DFT results

With DFT-HSE06, we obtain for a C interstitial in 3C-CSi (most stable geometry for each charge state) (remark: not checked against measurements) an algebraically smallest eigenvalue of Pij, the elastic dipole tensor, in the +2 charge state with EF at the valence-band edge (positive if the crystal expands) of 14.0 eV, a middle eigenvalue of the elastic dipole tensor, charge state +2, EF at the valence band maximum (positive for lattice expansion) of 14.0 eV and a maximum eigenvalue of the elastic dipole tensor Pij for q = +2 and EF = E_VBM (positive = expansive) of 20.5 eV.
Calculations on a substitutional Au impurity in Si (most stable geometry for each charge state) with DFT-r2SCAN (remark: the spin is unsure) yield an algebraically smallest eigenvalue of Pij, the elastic dipole tensor, in the -1 charge state with EF at the valence-band edge (positive if the crystal expands) of -7.7 eV, a middle eigenvalue of the elastic dipole tensor, charge state -1, EF at the valence band maximum (positive for lattice expansion) of 5.7 eV and a maximum eigenvalue of the elastic dipole tensor Pij for q = -1 and EF = E_VBM (positive = expansive) of 5.7 eV.
With DD-r2SCAN, we obtain for a F substitutional on O neighboring a F substitutional on O in HfO2 in Pca21 (most stable geometry for each charge state) (remark: not checked against measurements) a minimum principal component of the elastic dipole tensor for q = 0 (positive = expansive) of -0.9 eV, a middle principal value of the elastic dipole tensor Pij at q = 0 (positive = expands the crystal) of 2.8 eV and a largest principal value of the elastic dipole tensor in charge state 0 (positive for lattice expansion) of 7.2 eV.
Calculations on a H interstitial defect in α-quartz O2Si (most stable configuration on the diffusion path) with DFT-r2SCAN (remark: a rival form or path lies close; not checked against measurements) yield an algebraically smallest eigenvalue of Pij, the elastic dipole tensor, in the -1 charge state with EF at the valence-band edge (positive if the crystal expands) of -3.1 eV, a middle eigenvalue of the elastic dipole tensor, charge state -1, EF at the valence band maximum (positive for lattice expansion) of 6.6 eV and a maximum eigenvalue of the elastic dipole tensor Pij for q = -1 and EF = E_VBM (positive = expansive) of 8.4 eV.
With DFT-HSE06, we obtain for a P substitutional on Al in AlN (most stable geometry for each charge state) (remark: not checked against measurements) an algebraically smallest eigenvalue of Pij, the elastic dipole tensor, in the +2 charge state with EF at the valence-band edge (positive if the crystal expands) of -12.9 eV, a middle eigenvalue of the elastic dipole tensor, charge state +2, EF at the valence band maximum (positive for lattice expansion) of -12.9 eV and a maximum eigenvalue of the elastic dipole tensor Pij for q = +2 and EF = E_VBM (positive = expansive) of 6.2 eV.
Calculations on a substitutional B impurity neighboring a substitutional Si impurity in C in Fd-3m (most stable geometry for each charge state) with DD-r2SCAN yield a minimum principal component of the elastic dipole tensor for q = 0 (positive = expansive) of 22.9 eV, a middle principal value of the elastic dipole tensor Pij at q = 0 (positive = expands the crystal) of 34.0 eV and a largest principal value of the elastic dipole tensor in charge state 0 (positive for lattice expansion) of 34.0 eV.
With DFT-r2SCAN, we obtain for a Hf substitutional on Ga neighboring a missing Ga atom in GaN (most stable configuration on the diffusion path) (remark: a rival form or path lies close; not checked against measurements) an algebraically smallest eigenvalue of Pij, the elastic dipole tensor, in the -2 charge state with EF at the valence-band edge (positive if the crystal expands) of 4.1 eV, a middle eigenvalue of the elastic dipole tensor, charge state -2, EF at the valence band maximum (positive for lattice expansion) of 11.5 eV and a maximum eigenvalue of the elastic dipole tensor Pij for q = -2 and EF = E_VBM (positive = expansive) of 12.8 eV.
With DFT-HSE06, we obtain for a C substitutional on Al neighboring an O interstitial in α-Al2O3 (most stable geometry for each charge state) (remark: not checked against measurements) an algebraically smallest eigenvalue of Pij, the elastic dipole tensor, in the +1 charge state with EF at the valence-band edge (positive if the crystal expands) of 11.3 eV, a middle eigenvalue of the elastic dipole tensor, charge state +1, EF at the valence band maximum (positive for lattice expansion) of 15.6 eV and a maximum eigenvalue of the elastic dipole tensor Pij for q = +1 and EF = E_VBM (positive = expansive) of 19.5 eV.